## CmSe2 in P4/nmm
LDA results
remark: doubtful: it includes the strain energy of another functional's geometry
energy of formation: -1.52 eV/atom

## Sn2Ge2SSe3 in I4/mmm, at 3 GPa
r²SCAN results
change in volume: -4.502 %

## V5Se4 in I4/m
r²SCAN results
volume: 16.0 Å³/atom

## CdMg2ZnS4 in P3m1
HSE results
mean electron mass: 0.24 m_e